{"formula": "Al6Se5S", "sg": "P3m1", "case": "at 1 GPa", "xc": "r²SCAN+D4", "electron effective mass [electron masses]": 0.46}
{"formula": "monoclinic C12H6S6", "sg": "C2/c, monoclinic", "xc": "vdW-DF3-opt1", "electron effective mass [electron masses]": 2.58}
{"formula": "trigonal Be1 Se1 Te2 Zn2", "sg": "P3m1, trigonal", "xc": "DFT (r2SCAN)", "electron effective mass [electron masses]": 0.16}
{"formula": "trigonal Cd1 Mg1 Te6 Zn4", "sg": "P3m1, trigonal", "xc": "TASK", "electron effective mass [electron masses]": 0.16}
{"formula": "tetragonal Be1 Ge1 Li1 Na1 Se4", "sg": "I-4, tetragonal", "case": "+1% uniaxial strain along [001], other dimensions held", "xc": "hybrid DFT (HSE06)", "electron effective mass [electron masses]": 0.69}
{"formula": "orthorhombic Cs3 Nb1 Se2 Te2", "sg": "Fmm2, orthorhombic", "xc": "hybrid DFT (HSE06)", "electron effective mass [electron masses]": 0.94}
{"formula": "rhombohedral Cu3 S1 Se3 V1", "sg": "R3m, rhombohedral", "xc": "HSE12s", "electron effective mass [electron masses]": 2.23}
{"formula": "orthorhombic Cl1 F3 Pd1 Rb2", "sg": "Amm2, orthorhombic", "xc": "DFT (r2SCAN)", "remark": "doubtful", "electron effective mass [electron masses]": 2.12}
{"formula": "orthorhombic As1 C2 Cl4 N3", "sg": "Cmcm, orthorhombic", "xc": "rVV10", "electron effective mass [electron masses]": 1.49}
{"formula": "C4H3As3", "sg": "Pc", "xc": "r²SCAN+D3(BJ)", "electron effective mass [electron masses]": 1.91}
{"formula": "hexagonal F1 Ga1 Se1", "sg": "P63mc, hexagonal", "xc": "DFT (PBEsol)", "electron effective mass [electron masses]": 0.03}
{"formula": "tetragonal Ge1 O8 Zr3", "sg": "I-42m, tetragonal", "case": "at 4.5 GPa", "xc": "hybrid DFT (HSE06)", "electron effective mass [electron masses]": 1.17}